* Cu3TaTe4 (Fmm2): r2SCAN bulk modulus 36 GPa
* KTlBaZn2Si2Te8 (P222), (120) surface: r2SCAN (remark: perhaps lowered by a distortion) γ_surf 0.3 J/m2
* AgAsCa2Ni2O12V2 (I41/acd, tetragonal): r²SCAN+U bulk modulus 117 GPa
* AlBrCl5GaH4S2 (P1, triclinic), gap: G0W0: G0W0@r²SCAN computed smallest direct gap from G₀W₀, neglecting the electron–hole interaction 7.00 eV